{"compound": "beryllium-doped wurtzite ZnO (8.33% of cation sites)", "system": "(0001) film, ε_xx = ε_yy = +1%, single SQS cell (Zn₄₄Be₄O₄₈)", "method": "DFT (r2SCAN)", "remark": "not checked against measurements", "ε_⊥(0) relative to c at fixed strain": 8.95, "static dielectric tensor component ε_33 at fixed strain": 9.82}
{"compound": "wz-GaN:Mg,Ge with 8.33% Mg and 8.33% Ge as percentages of all cation sites", "system": "σ = 0, single SQS configuration, Ga₄₀Mg₄Ge₄N₄₈", "method": "r2SCAN+rVV10", "remark": "not checked against measurements", "ε_⊥(0) relative to c at fixed strain": 9.62, "static dielectric tensor component ε_33 at fixed strain": 10.65}
{"compound": "wz-GaN:Mg,Hf with 25% Mg and 25% Hf as percentages of all cation sites", "system": "σ = 0, single SQS configuration, Ga₂₄Mg₁₂Hf₁₂N₄₈", "method": "r2SCAN+rVV10", "remark": "not checked against measurements", "ε_⊥(0) relative to c at fixed strain": 10.22, "static dielectric tensor component ε_33 at fixed strain": 13.76}
{"compound": "wurtzite AlN with Zn on 8.33% of the cation sites and Zr on 8.33% of the cation sites", "system": "(0001) film at -3% biaxial strain, one quasi-random Al40Zn4Zr4N48 cell", "method": "DFT (LDA)", "remark": "not checked against measurements", "ε_⊥(0) relative to c at fixed strain": 8.94, "static dielectric tensor component ε_33 at fixed strain": 11.33}
{"compound": "wz-AlN:Mg,Si with 8.33% Mg and 8.33% Si as percentages of all cation sites", "system": "(0001) film, ε_xx = ε_yy = 0%, single SQS cell (Al₄₀Mg₄Si₄N₄₈)", "method": "r2SCAN+rVV10", "remark": "not checked against measurements", "ε_⊥(0) relative to c at fixed strain": 7.94, "static dielectric tensor component ε_33 at fixed strain": 9.31}
{"compound": "wz-AlN:Mg,W with 25% Mg and 8.33% W as percentages of all cation sites", "system": "σ = 0, single SQS configuration, Al₃₂Mg₁₂W₄N₄₈", "method": "DFT (LDA)", "remark": "the gap is narrow, which makes responses unsure", "ε_⊥(0) relative to c at fixed strain": 10.08, "static dielectric tensor component ε_33 at fixed strain": 12.30}
{"compound": "wurtzite-type ZnO with magnesium on 25% of the cation sites, filling adjoining basal planes sequentially", "system": "supercell of Zn₃₆Mg₁₂O₄₈, σ_ij = 0 for all components", "method": "hybrid DFT (HSE06)", "remark": "not checked against measurements", "ε_⊥(0) relative to c at fixed strain": 7.42, "static dielectric tensor component ε_33 at fixed strain": 8.13}
{"compound": "boron-doped wurtzite Ga₀.₇₅Sc₀.₂₅N (16.7% of cation sites)", "system": "σ = 0, single SQS configuration, Ga₂₈Sc₁₂B₈N₄₈", "method": "hybrid DFT (HSE06)", "remark": "not checked against measurements", "ε_⊥(0) relative to c at fixed strain": 11.11, "static dielectric tensor component ε_33 at fixed strain": 14.03}
{"compound": "gadolinium-doped wurtzite GaN (16.7% of cation sites)", "system": "(0001) film, ε_xx = ε_yy = -3%, single SQS cell (Ga₄₀Gd₈N₄₈)", "method": "DFT (PBEsol)", "remark": "not checked against measurements", "ε_⊥(0) relative to c at fixed strain": 11.00, "static dielectric tensor component ε_33 at fixed strain": 12.56}
{"compound": "lanthanum-doped wurtzite AlN (16.7% of cation sites)", "system": "(0001) film, ε_xx = ε_yy = -3%, single SQS cell (Al₄₀La₈N₄₈)", "method": "DFT (r2SCAN)", "remark": "not checked against measurements", "ε_⊥(0) relative to c at fixed strain": 10.88, "static dielectric tensor component ε_33 at fixed strain": 13.09}
{"compound": "wurtzite AlN with Be on 8.33% of the cation sites and O on 8.33% of the anion sites", "system": "σ = 0, single SQS configuration, Al₄₄Be₄N₄₄O₄", "method": "hybrid DFT (HSE06)", "ε_⊥(0) relative to c at fixed strain": 7.78, "static dielectric tensor component ε_33 at fixed strain": 9.09}
{"compound": "wurtzite AlN with Y on 16.7% of the cation sites", "system": "(0001) film at -3% biaxial strain, one quasi-random Al40Y8N48 cell", "method": "DFT (LDA)", "remark": "not checked against measurements", "ε_⊥(0) relative to c at fixed strain": 9.36, "static dielectric tensor component ε_33 at fixed strain": 10.95}
{"compound": "wz-GaN:Zn,Hf with 16.7% Zn and 16.7% Hf as percentages of all cation sites", "system": "(0001) film, ε_xx = ε_yy = +2%, single SQS cell (Ga₃₂Zn₈Hf₈N₄₈)", "method": "DFT (PBEsol)", "remark": "not checked against measurements", "ε_⊥(0) relative to c at fixed strain": 12.00, "static dielectric tensor component ε_33 at fixed strain": 16.33}
{"compound": "wurtzite-structure GaN", "system": "(0001) growth plane, +1% biaxial strain", "method": "DFT (PBEsol)", "remark": "not checked against measurements", "ε_⊥(0) relative to c at fixed strain": 10.44, "static dielectric tensor component ε_33 at fixed strain": 11.33}
{"compound": "wz-AlN:Zn,Mo with 12.5% Zn and 4.17% Mo as percentages of all cation sites", "system": "σ = 0, single SQS configuration, Al₄₀Zn₆Mo₂N₄₈", "method": "r2SCAN+rVV10", "remark": "the gap is narrow, which makes responses unsure", "ε_⊥(0) relative to c at fixed strain": 9.31, "static dielectric tensor component ε_33 at fixed strain": 11.76}
{"compound": "cation-deficient wurtzite AlN with 2.08% of cation sites vacant to compensate Zr on 6.25% of cation sites", "system": "(0001) film, ε_xx = ε_yy = -1%, single SQS cell (Al₄₄Zr₃N₄₈)", "method": "DFT (LDA)", "remark": "not checked against measurements", "ε_⊥(0) relative to c at fixed strain": 8.57, "static dielectric tensor component ε_33 at fixed strain": 12.19}